Simulation summary

r2SCAN+rVV10 gives orthorhombic Co$_5$Mn$_6$Ni (Immm) an average DOS within approximately ±0.4 eV of the Fermi level of 0.686 states/eV per atom, a DOS spin polarization near E$_F$ of 73.28 % and a largest local spin magnetic moment μ$_{spin}$ of 3.204 Bohr magnetons. SG4 predicts that Ga substituting for In in AuInSn (F-43m) (1 in 8) (remark: doubtful) has an average DOS within approximately ±0.4 eV of the Fermi level of 0.333 states/eV per atom. optB88-vdW predicts that W8Mo (I4/mmm) has an average DOS within approximately ±0.4 eV of the Fermi level of 0.542 states/eV per atom. DFT (PBEsol) predicts that triclinic ordered TiTa$_{0.5}$Nb$_{1.5}$ (P$\bar{1}$) has an average DOS within approximately ±0.4 eV of the Fermi level of 1.461 states/eV per atom, a G$_{Hill}$ of 39.74 GPa, a VRH Young's modulus of 110.1 GPa, a polycrystalline Poisson's ratio ν (Hill average) of 0.386, an isotropic aggregate V$_P$ of 4.885 km/s and a polycrystalline shear wave velocity of 2.107 km/s. r2SCAN meta-GGA gives a neutral Zr-on-Co antisite (site 1 of 5) in ZrCo3Si2 (C2/m) (36-atom cell) an average DOS within approximately ±0.4 eV of the Fermi level of 0.601 states/eV per atom. WC predicts that orthorhombic Ag$_2$InMg$_8$ (Imm2) has an average DOS within approximately ±0.4 eV of the Fermi level of 0.343 states/eV per atom. DFT (PBEsol) gives a neutral Pd vacancy (site 2 of 2) in tetragonal Pd$_3$Ti$_5$ (P4/mmm) (32 atoms per supercell) an average DOS within approximately ±0.4 eV of the Fermi level of 0.974 states/eV per atom. GAM gives a neutral O interstitial defect in tetragonal FePPdPt$_4$ (P4/mmm) (28 atoms per supercell) (remark: not the ground state) an average DOS within approximately ±0.4 eV of the Fermi level of 0.622 states/eV per atom, a DOS spin polarization near E$_F$ of -43.70 %, a total spin moment per cell of 18.02 Bohr magnetons and a largest local spin magnetic moment μ$_{spin}$ of 3.491 Bohr magnetons. rev-vdW-DF2 predicts that a neutral Mo vacancy (site 1 of 3) in monoclinic Mo$_3$Re$_2$S$_{10}$ (Cm) (30 atoms per supercell) (remark: doubtful: the average over energy may be far from the value at the Fermi level itself, and can even change the other way) has an average DOS within approximately ±0.4 eV of the Fermi level of 0.288 states/eV per atom. HSE06 hybrid DFT predicts that orthorhombic Al$_6$CoPtRh$_4$ (Amm2) has an average DOS within approximately ±0.4 eV of the Fermi level of 0.231 states/eV per atom. r2SCAN+rVV10 predicts that Mg substituting for Ag (site 3 of 4) in triclinic Ag$_2$Pt$_3$ (P1) (1 of 12 replaced) has an average DOS within approximately ±0.4 eV of the Fermi level of 0.731 states/eV per atom. DFT (PBEsol) predicts that Cd substituting for Co in Heusler AlCo$_2$Nb (with 25% cadmium) has an average DOS within approximately ±0.4 eV of the Fermi level of 0.716 states/eV per atom, a DOS spin polarization near E$_F$ of -15.03 %, a total spin moment per cell of 1.819 Bohr magnetons and a largest local spin magnetic moment μ$_{spin}$ of 0.940 Bohr magnetons. DFT (PBEsol) predicts that Pt substituting for Ge in Hf4Co7Ge6 (Im-3m) (1 in 12) has an average DOS within approximately ±0.4 eV of the Fermi level of 0.501 states/eV per atom. TM gives neutral antisite Pt on the Se sublattice in rhombohedral PtSe$_6$Ti$_3$ (R$\bar{3}$) (30 atoms per supercell) (remark: doubtful: the average over energy may be far from the value at the Fermi level itself, and can even change the other way) an average DOS within approximately ±0.4 eV of the Fermi level of 0.527 states/eV per atom. HSE06 hybrid DFT predicts that a neutral B interstitial defect in tetragonal AlPt$_6$Sc (P4/mmm) (32 atoms per supercell) has an average DOS within approximately ±0.4 eV of the Fermi level of 0.384 states/eV per atom. SCAN+rVV10 predicts that a neutral native Ge interstitial in hexagonal C$_2$GeInSc$_4$ (P$\bar{6}$m2) (32 atoms per supercell) has an average DOS within approximately ±0.4 eV of the Fermi level of 0.320 states/eV per atom.